Simulation summary

With r2SCAN, we obtain for monoclinic Li9Zn2P2F7 (Pm) a ΔE_f of -2.39 eV atom⁻¹.